We ran r²SCAN on the titanium vanadium oxide TiV3O8 (space group Pm) and found that its length of lattice vector a is 5.753 Å, its lattice parameter b is 3.687 Å, its length of lattice vector c is 8.871 Å, its D_calc is 2.901 g/cm3, its mean nearest-neighbor separation is 1.774 Å and its β angle of the conventional unit cell is 90.67 degrees.